{"compound": "trigonal In3GaAl2P6", "space_group": "P3m1", "system": "[11-20]–[0001] shear strain: +2.25%", "method": "DFT (LDA)", "electron effective mass [electron masses]": 0.13}
{"compound": "In2TeO", "space_group": "R-3m", "method": "DFT-r2SCAN", "density [g/cm³]": 7.260, "mean distance to the nearest neighbour [Å]": 2.678, "lattice constant a [Å]": 3.944, "lattice constant c [Å]": 19.01, "mean distance from the O site to its 6 nearest neighbours [Å]": 2.560}
{"compound": "tetragonal Pb2ZrSnO6", "space_group": "P4/mmm", "method": "PET-OMAD-S (machine-learned potential)", "volume [Å³ per atom]": 14}
{"compound": "Pd3IrPt2Ge3", "space_group": "Pm", "system": "-1.5% biaxial strain in the (010) plane", "method": "r2SCAN+rVV10", "computed band gap [eV]": 0.0}
{"compound": "trigonal SnGe2SeTe2", "space_group": "P3m1", "system": "(0001)-plane biaxial strain: +1.5%", "method": "PET-OMAD-S (machine-learned potential)", "volume [Å³ per atom]": 27}
{"compound": "rhombohedral Mn2O3", "space_group": "R-3c", "system": "ISPIN = 1", "method": "PBE+U", "remark": "doubtful: it includes the strain energy of another functional's geometry", "energy relative to the ferromagnetic start [meV per Mn atom]": 1933}
{"compound": "C15 ScAl2", "space_group": "Fd-3m", "method": "DFT-PBE", "density of states within about 0.2 eV of the Fermi level [states/eV per atom]": 0.614}
{"compound": "tetragonal MnFe2Pt4Ni5", "space_group": "P4mm", "system": "uniaxial [001] strain of -3%", "method": "PET-OMat-S (machine-learned potential)", "energy relative to the unstrained cell [meV/atom]": 5.044, "uniaxial stress, positive in tension [GPa]": -3.984}
{"compound": "AlNbO4", "space_group": "Cmmm", "system": "+1% uniaxial strain along [001]", "method": "SevenNet-l3i5 (machine-learned potential)", "remark": "without LO-TO splitting", "highest zone-center phonon [cm⁻¹]": 771}
{"compound": "CoCu2Ag", "space_group": "P2/m", "method": "revTPSS", "computed band gap [eV]": 0.0}
{"compound": "NbWS4", "system": "2D form, biaxial strain ε_∥ = +1.2%", "method": "AM05", "work function [eV]": 6.0}
{"compound": "LaLuN2", "space_group": "P4/mmm", "method": "AM05", "volume [Å³ per atom]": 16}
{"compound": "trigonal Zn6S2Se3Te", "space_group": "P3m1", "system": "[0001]–[1-100] shear strain: +3%", "method": "revPBE+D3(BJ)", "hole mass (harmonic mean over directions) [m_e]": 0.305}
{"compound": "trigonal YbMn2SbBi", "space_group": "P3m1", "method": "DFT-PBEsol", "formation energy [eV per atom]": -0.1}
{"compound": "trigonal ZrPt2Se6", "space_group": "P-3m1", "method": "PBE+D3(BJ)", "volume [Å³ per atom]": 21}
{"compound": "GeF2", "space_group": "P212121", "system": "-4.5% biaxial strain in the (100) plane, other dimensions held", "method": "rev-vdW-DF2", "remark": "doubtful", "hole mass (harmonic mean over directions) [m_e]": 3.790}
{"compound": "trigonal MnSnNAs", "space_group": "P3m1", "method": "RPBE", "magnetic moment [μB per atom]": 0.7}
{"compound": "2H-MoTe2", "system": "(0001)-plane biaxial strain: +2%", "method": "DFT (LDA)", "energy relative to the unstrained cell [meV/atom]": 9.838, "mean in-plane stress, positive in tension [GPa]": 3.098}
{"compound": "Ta2W2Ge3Si5", "space_group": "Pm", "system": "+2.4% uniaxial strain along [001]", "method": "DFT-r2SCAN", "density of states within about 0.4 eV of the Fermi level [states/eV per atom]": 0.248, "energy relative to the unstrained cell [meV/atom]": 10.20, "uniaxial stress, positive in tension [GPa]": 9.238}
{"compound": "tetragonal Ag2CuIn", "space_group": "P4/mmm", "system": "at 16 GPa", "method": "DFT-r2SCAN", "density of states within about 0.2 eV of the Fermi level [states/eV per atom]": 0.252}
{"compound": "trigonal ordered In0.5Ga0.5N", "space_group": "P3m1", "method": "DFT-PBE", "lattice constant a [Å]": 3.398, "lattice constant c [Å]": 16.69, "density [g/cm³]": 6.345, "mean distance to the nearest neighbour [Å]": 2.028, "shortest distance from N to its first shell of neighbours [Å]": 1.947, "longest distance from N to its first shell of neighbours [Å]": 2.200}
{"compound": "cubic CsKSnCl6", "space_group": "F-43m", "system": "uniaxial [001] strain of -2.4%", "method": "MS2", "remark": "doubtful", "hole mass (harmonic mean over directions) [m_e]": 1.696}
{"compound": "tetragonal AlSi2TaO8", "space_group": "I-4m2", "method": "revTPSS", "remark": "doubtful: it includes the strain energy of another functional's geometry", "formation energy [eV per atom]": -2.8}
{"compound": "orthorhombic W3VS8", "space_group": "Pmm2", "method": "PBE+D3(BJ)", "lattice constant a [Å]": 3.152, "lattice constant b [Å]": 11.93, "lattice constant c [Å]": 5.464, "density [g/cm³]": 6.943, "mean distance to the nearest neighbour [Å]": 2.381}
{"compound": "monoclinic ordered Ga0.75Al0.25As", "space_group": "Pm", "system": "(001)-plane biaxial strain: +1%", "method": "PET-MAD-S 1.6 (machine-learned potential)", "volume [Å³ per atom]": 23}
{"compound": "rock-salt PbS", "system": "uniaxial [001] strain of +1.6%", "method": "GLLB-SC", "electron effective mass [electron masses]": 0.20, "experiment": "unstrained PbS (halite, Fm-3m): electron mass = 0.16 m_e"}
{"compound": "orthorhombic ordered Cd0.5Zn0.5Se", "space_group": "Pmn21", "system": "same cell size and shape as CdZnS2", "method": "DFT-PBE", "remark": "doubtful", "mean electronic relative permittivity": 7.161, "long-wavelength refractive index (mean over directions)": 2.676}
{"compound": "monoclinic Al2B3N5", "space_group": "C2", "system": "(001)-plane biaxial strain: -3%", "method": "DFT-PBEsol", "volume [Å³ per atom]": 7}
{"compound": "CaFe4Sb12 skutterudite", "method": "DFT-PBE", "largest spin moment on one atom [μB]": 0.610}
{"compound": "tetragonal La2ScTiO6", "space_group": "P4/mmm", "method": "MACE-MPA-0 (machine-learned potential)", "remark": "without LO-TO splitting", "highest zone-center phonon [cm⁻¹]": 673}
{"compound": "orthorhombic ordered Mg0.5Cd0.5Se", "space_group": "Amm2", "method": "DFT-PBEsol", "volume [Å³ per atom]": 27}
{"compound": "monoclinic Pt3NiSi4", "space_group": "P21/m", "system": "[100]–[010] shear strain: +2.4%", "method": "DFT-PBEsol", "computed band gap [eV]": 0.0}